First-principles data

| compound | system | functional | remark | result |
|---|---|---|---|---|
| pristine Co(0001) | P atom (bonded to 3 Co of the surface) of reacted PCl3 (split into P (on Co) and 3 × Cl (on Co)), coverage 1.19 per nm² | RPBE ΔSCF on r2SCAN+rVV10 geometries | not checked against measurements; other products may be lower | shift in P 2p3/2 core ionisation energy (binding energy plus adsorbate-free surface work function) relative to phosphorus attached to 3 Cl in PCl3 gas -6.84 eV |
| pristine Cu(111) | P atom (bonded to 3 O and C) of intact adsorbed BuPO3H2, coverage 0.67 per nm² | r2SCAN ΔSCF on r2SCAN+rVV10 geometries | not checked against measurements | core-level P 2p3/2 binding-energy shift (relative to P bonded to 3 O and C in gaseous BuPO3H2, after adding the adsorbate-free surface's work function) -0.50 eV; initial-state part of the P 2p3/2 shift (relative to P bonded to 3 O and C in gaseous BuPO3H2, after adding the adsorbate-free surface's work function) 1.48 eV; final-state (screening) part of the P 2p3/2 shift (relative to P bonded to 3 O and C in gaseous BuPO3H2, after adding the adsorbate-free surface's work function) -1.98 eV |